Calculated properties

Q: What does DFT (PBE) give for zinc-blende AlAs (F-43m)?
A: The a-axis length is 5.732 Å, the mass density is 3.594 g/cm³, the average nearest-neighbor distance ⟨dNN⟩ is 2.482 Å, the shortest center-to-vertex distance in the As coordination polyhedron is 2.482 Å and the maximum first-shell bond length around arsenic is 2.482 Å.
When it is measured, a = 5.661 Å (zincblende, 298 K) and the density is 3.7 g/cm³.

Task: estimate the DFT (PBEsol) result for tetragonal Fe2LaSrO6 (P4/mmm, tetragonal) (in the ferromagnetic phase).
Answer: a-axis length 3.802 Å, c lattice constant 7.620 Å, mass density 6.544 g/cm³ and average nearest-neighbor distance ⟨dNN⟩ 2.051 Å

Q: What does DFT (r2SCAN) give for Na2TaNbO6 (R3) (at 4 GPa)?
A: The a-axis length is 5.437 Å, the c lattice constant is 13.55 Å, the mass density is 5.972 g/cm³, the average nearest-neighbor distance ⟨dNN⟩ is 1.994 Å and the ⟨dNN⟩ (Na site, 6-fold coordination) is 2.440 Å.

Q: What does DFT (LDA) give for Ge3Si5 (Amm2) (-0.8% uniaxial strain along [010])?
A: The a-axis length is 3.882 Å, the b lattice parameter is 7.690 Å, the c lattice constant is 10.98 Å, the mass density is 3.631 g/cm³, the average nearest-neighbor distance ⟨dNN⟩ is 2.357 Å and the shortest center-to-vertex distance in the Si coordination polyhedron is 2.343 Å.

Q: What does DFT (r2SCAN) give for K2ZrWO6 (P4/mmm)?
A: The a-axis length is 4.034 Å, the c lattice constant is 8.187 Å, the mass density is 5.600 g/cm³, the average nearest-neighbor distance ⟨dNN⟩ is 2.132 Å, the shortest center-to-vertex distance in the O coordination polyhedron is 1.862 Å and the maximum first-shell bond length around oxygen is 2.017 Å.

Task: estimate the DFT (r2SCAN) result for SnSb (P6/mmm) (at 3 GPa).
Answer: a-axis length 3.199 Å, c lattice constant 6.046 Å, mass density 7.453 g/cm³, average nearest-neighbor distance ⟨dNN⟩ 3.023 Å, shortest center-to-vertex distance in the Sb coordination polyhedron 3.023 Å and maximum first-shell bond length around antimony 3.199 Å
In the lab, SnSb (phase not stated) at ambient pressure shows a density of 6.94 g/cm³.

Task: estimate the DFT (r2SCAN) result for orthorhombic Ti2ZrPb3O9 (Pmm2, orthorhombic).
Answer: a-axis length 3.979 Å, b lattice parameter 11.83 Å, mass density 7.777 g/cm³, average nearest-neighbor distance ⟨dNN⟩ 2.024 Å, shortest center-to-vertex distance in the Pb coordination polyhedron 2.482 Å and maximum first-shell bond length around lead 2.907 Å

Q: What does DFT (PBE) give for trigonal SnPb2Se3 (P-3m1, trigonal) (at 3 GPa)?
A: The a-axis length is 4.278 Å, the c lattice constant is 10.49 Å, the mass density is 7.693 g/cm³, the average nearest-neighbor distance ⟨dNN⟩ is 3.014 Å, the shortest center-to-vertex distance in the Pb coordination polyhedron is 3.044 Å and the maximum first-shell bond length around lead is 3.050 Å.

Task: estimate the DFT (PBE) result for orthorhombic tungsten trioxide (Pbca, orthorhombic).
Answer: a-axis length 7.561 Å, b lattice parameter 7.843 Å, c lattice constant 7.723 Å, mass density 6.724 g/cm³, average nearest-neighbor distance ⟨dNN⟩ 1.813 Å and shortest center-to-vertex distance in the O coordination polyhedron 1.787 Å
Measurements on WO3 (monoclinic, P21/c) find a density of 7.2 g/cm³.

Task: estimate the DFT (PBE) result for hexagonal AlAg (P-6m2, hexagonal) (under uniaxial strain of +0.8% in the [0001] direction).
Answer: a-axis length 2.971 Å, c lattice constant 4.444 Å, mass density 6.591 g/cm³, average nearest-neighbor distance ⟨dNN⟩ 2.807 Å, shortest center-to-vertex distance in the Ag coordination polyhedron 2.807 Å and maximum first-shell bond length around silver 2.971 Å

Task: estimate the DFT (r2SCAN) result for Sn2GeSi7 (Imm2).
Answer: a-axis length 4.010 Å, b lattice parameter 4.013 Å, c lattice constant 28.54 Å, mass density 3.663 g/cm³, average nearest-neighbor distance ⟨dNN⟩ 2.428 Å and shortest center-to-vertex distance in the Si coordination polyhedron 2.389 Å

Q: What does DFT (PBEsol) give for tetragonal HfCdAs2O8 (I-4m2, tetragonal)?
A: The a-axis length is 6.882 Å, the c lattice constant is 6.165 Å, the mass density is 6.469 g/cm³, the average nearest-neighbor distance ⟨dNN⟩ is 1.793 Å, the shortest center-to-vertex distance in the O coordination polyhedron is 1.710 Å and the maximum first-shell bond length around oxygen is 1.713 Å.

Task: estimate the rev-vdW-DF2 result for monoclinic Mo3WSe2Te6 (Cm, monoclinic) (under uniaxial strain of -1.5% in the [010] direction).
Answer: a-axis length 28.50 Å, b lattice parameter 3.425 Å, c lattice constant 6.034 Å, mass density 8.028 g/cm³, average nearest-neighbor distance ⟨dNN⟩ 2.636 Å and shortest center-to-vertex distance in the W coordination polyhedron 2.546 Å

Task: estimate the DFT (PBE) result for monoclinic Zr2HfN3 (P2/m, monoclinic) ((001) biaxial strain, ε = -0.75%).
Answer: a-axis length 5.572 Å, b lattice parameter 3.209 Å, c lattice constant 7.990 Å, mass density 9.367 g/cm³, average nearest-neighbor distance ⟨dNN⟩ 2.268 Å and shortest center-to-vertex distance in the N coordination polyhedron 2.248 Å

Task: estimate the DFT (PBE) result for monoclinic ordered InAs0.625Sb0.375 (Pm, monoclinic) ((100) biaxial strain, ε = +1.5%).
Answer: a-axis length 8.927 Å, b lattice parameter 4.565 Å, c lattice constant 12.88 Å, mass density 5.245 g/cm³, average nearest-neighbor distance ⟨dNN⟩ 2.726 Å and shortest center-to-vertex distance in the In coordination polyhedron 2.673 Å

Q: What does DFT (PBEsol) give for cubic cesium lithium molybdate?
A: The a-axis length is 8.410 Å, the mass density is 3.347 g/cm³ and the average nearest-neighbor distance ⟨dNN⟩ is 2.029 Å.